formula  space group  method  formation energy per atom [eV/atom]  experiment
halite (NaCl)  -  HSEsol  -1.96  formation enthalpy -411.3 kJ/mol (cubic, 298 K)
K2O2  Cmce  HSE06+D3  -1.18  formation enthalpy -494.1 kJ/mol, or -1.28 eV/atom (298.15 K)
cubic Laves phase LaAl$_2$  -  r2SCAN+D4  -0.54  formation enthalpy -150.7 kJ/mol
L12-ordered CoPt$_3$  -  r2SCANh  -0.24  -
alpha-Sb$_5$O$_7$I  -  r2SCAN, corrected for spin-orbit coupling  -1.29  -
HfPtSn  F-43m  OFR2  -1.04  -
Ba$_2$GdInSe$_5$  No. 36  r2SCAN+D3  -1.93  -
orthorhombic ZnSb  -  r2SCANh  -0.10  formation enthalpy -3.5 kcal/mol (298 K)
kamiokite (Fe$_2$Mo$_3$O$_8$)  -  DFT-r2SCAN  -1.90  -
K$_2$Ce(PO$_4$)$_2$  No. 141  DFT (LDA)  -2.86  -
orthorhombic PdS$_2$  No. 61  PBE0  -0.41  formation enthalpy -19.4 kcal/mol, or -0.28 eV/atom (298 K)
Bi2MnTe4  R-3m  r2SCAN+rVV10  -0.34  -
Heusler LiPd$_2$Ge  No. 225  DFT-r2SCAN  -0.59  -
BiTaO4  Pnna  r2SCAN+D3  -2.45  -
NaAsSe2  Pbca  OFR2  -0.57  -
bertrandite (Be$_4$Si$_2$O$_7$(OH)$_2$)  -  LAK  -2.66  -